Calculated properties

HfTaNb4N6 [P-6m2], O substituting for N (next to 3 Nb and 3 Ta), 1 in 24 / r2SCAN+SOC / D(E) averaged from about 0.4 eV below to about 0.4 eV above EF 0.192 states/eV per atom